1. AlRhO3 (R3m), temperature: 300, grain: 20: r2SCAN relative weight of four-phonon processes in the scattering of heat-conducting phonons at 300 K (r2SCAN Boltzmann transport) 2 %, thermal-conductivity-weighted median phonon mean free path at 300 K from r2SCAN BTE calculations 116.5 nm
2. RbAgO (I4/mmm), temperature: 300: r2SCAN relative weight of four-phonon processes in the scattering of heat-conducting phonons at 300 K (r2SCAN Boltzmann transport) 10 %, thermal-conductivity-weighted median phonon mean free path at 300 K from r2SCAN BTE calculations 20.4 nm
3. RaPtF6 (R-3), temperature: 300: r2SCAN relative weight of four-phonon processes in the scattering of heat-conducting phonons at 300 K (r2SCAN Boltzmann transport) 15 %, thermal-conductivity-weighted median phonon mean free path at 300 K from r2SCAN BTE calculations 13.6 nm
4. CsLaS6 (P4/nbm), temperature: 300: r2SCAN relative weight of four-phonon processes in the scattering of heat-conducting phonons at 300 K (r2SCAN Boltzmann transport) 21 %, thermal-conductivity-weighted median phonon mean free path at 300 K from r2SCAN BTE calculations 5.5 nm
5. ZnF2 (Pbcn), temperature: 300: r2SCAN relative weight of four-phonon processes in the scattering of heat-conducting phonons at 300 K (r2SCAN Boltzmann transport) 8 %, thermal-conductivity-weighted median phonon mean free path at 300 K from r2SCAN BTE calculations 15.6 nm
6. Pb2LuSbO6 (C2/c), temperature: 300: r2SCAN relative weight of four-phonon processes in the scattering of heat-conducting phonons at 300 K (r2SCAN Boltzmann transport) 16 %, thermal-conductivity-weighted median phonon mean free path at 300 K from r2SCAN BTE calculations 8.5 nm
7. BaIn2Te4 (Cccm), temperature: 300, grain: 50: r2SCAN relative weight of four-phonon processes in the scattering of heat-conducting phonons at 300 K (r2SCAN Boltzmann transport) 9 %, thermal-conductivity-weighted median phonon mean free path at 300 K from r2SCAN BTE calculations 25.3 nm, r2SCAN lattice thermal conductivity for 50 nm grains normalized to the bulk value at 300 K 62 %
8. PbZrS3 (Pnma), temperature: 300: r2SCAN relative weight of four-phonon processes in the scattering of heat-conducting phonons at 300 K (r2SCAN Boltzmann transport) 23 %, thermal-conductivity-weighted median phonon mean free path at 300 K from r2SCAN BTE calculations 3.0 nm
9. IrPS (P213), temperature: 300: r2SCAN relative weight of four-phonon processes in the scattering of heat-conducting phonons at 300 K (r2SCAN Boltzmann transport) 2 %, thermal-conductivity-weighted median phonon mean free path at 300 K from r2SCAN BTE calculations 250.9 nm
10. 3R-CuAlO2, temperature: 300, grain: 20: r2SCAN relative weight of four-phonon processes in the scattering of heat-conducting phonons at 300 K (r2SCAN Boltzmann transport) 9 %, thermal-conductivity-weighted median phonon mean free path at 300 K from r2SCAN BTE calculations 86.7 nm
11. CaCl2-type CaBr2 (Pnnm), temperature: 300: r2SCAN+rVV10 relative weight of four-phonon processes in the scattering of heat-conducting phonons at 300 K (r2SCAN Boltzmann transport) 23 %, thermal-conductivity-weighted median phonon mean free path at 300 K from r2SCAN BTE calculations 7.0 nm
12. CdUO4 (Cmmm), temperature: 300: r2SCAN relative weight of four-phonon processes in the scattering of heat-conducting phonons at 300 K (r2SCAN Boltzmann transport) 8 %, thermal-conductivity-weighted median phonon mean free path at 300 K from r2SCAN BTE calculations 27.6 nm
13. RbKSe3 (Cmc21), temperature: 300: r2SCAN relative weight of four-phonon processes in the scattering of heat-conducting phonons at 300 K (r2SCAN Boltzmann transport) 12 %, thermal-conductivity-weighted median phonon mean free path at 300 K from r2SCAN BTE calculations 9.3 nm
14. SnO2 (C2/m), temperature: 300: r2SCAN relative weight of four-phonon processes in the scattering of heat-conducting phonons at 300 K (r2SCAN Boltzmann transport) 4 %, thermal-conductivity-weighted median phonon mean free path at 300 K from r2SCAN BTE calculations 95.3 nm
15. Ga4Ge3O12 (C2/m), temperature: 300: r2SCAN relative weight of four-phonon processes in the scattering of heat-conducting phonons at 300 K (r2SCAN Boltzmann transport) 4 %, thermal-conductivity-weighted median phonon mean free path at 300 K from r2SCAN BTE calculations 62.6 nm
16. SrTh2N2F4 (I4/mmm), temperature: 300: r2SCAN+rVV10 relative weight of four-phonon processes in the scattering of heat-conducting phonons at 300 K (r2SCAN Boltzmann transport) 6 %, thermal-conductivity-weighted median phonon mean free path at 300 K from r2SCAN BTE calculations 23.0 nm
17. Cs2U2O7 (C2/m), temperature: 300: r2SCAN relative weight of four-phonon processes in the scattering of heat-conducting phonons at 300 K (r2SCAN Boltzmann transport) 22 %, thermal-conductivity-weighted median phonon mean free path at 300 K from r2SCAN BTE calculations 2.8 nm
18. K3IrCl6 (R-3), temperature: 300: r2SCAN relative weight of four-phonon processes in the scattering of heat-conducting phonons at 300 K (r2SCAN Boltzmann transport) 18 %, thermal-conductivity-weighted median phonon mean free path at 300 K from r2SCAN BTE calculations 12.7 nm
19. Co2UO6 (P-31m), temperature: 300: r2SCAN relative weight of four-phonon processes in the scattering of heat-conducting phonons at 300 K (r2SCAN Boltzmann transport) 2 %, thermal-conductivity-weighted median phonon mean free path at 300 K from r2SCAN BTE calculations 82.8 nm
20. Ac2Br5Cl (Amm2), temperature: 300: r2SCAN+rVV10 relative weight of four-phonon processes in the scattering of heat-conducting phonons at 300 K (r2SCAN Boltzmann transport) 11 %, thermal-conductivity-weighted median phonon mean free path at 300 K from r2SCAN BTE calculations 12.9 nm
21. CsInMo2O8 (R-3), temperature: 300: r2SCAN relative weight of four-phonon processes in the scattering of heat-conducting phonons at 300 K (r2SCAN Boltzmann transport) 29 %, thermal-conductivity-weighted median phonon mean free path at 300 K from r2SCAN BTE calculations 3.9 nm
22. Cs2VSbO6 (P21/m), temperature: 300: r2SCAN relative weight of four-phonon processes in the scattering of heat-conducting phonons at 300 K (r2SCAN Boltzmann transport) 25 %, thermal-conductivity-weighted median phonon mean free path at 300 K from r2SCAN BTE calculations 3.5 nm
23. LaAcO3 (P3m1), temperature: 300: r2SCAN relative weight of four-phonon processes in the scattering of heat-conducting phonons at 300 K (r2SCAN Boltzmann transport) 12 %, thermal-conductivity-weighted median phonon mean free path at 300 K from r2SCAN BTE calculations 17.8 nm
24. BaThO3 (Pnma), temperature: 300: r2SCAN relative weight of four-phonon processes in the scattering of heat-conducting phonons at 300 K (r2SCAN Boltzmann transport) 14 %, thermal-conductivity-weighted median phonon mean free path at 300 K from r2SCAN BTE calculations 33.4 nm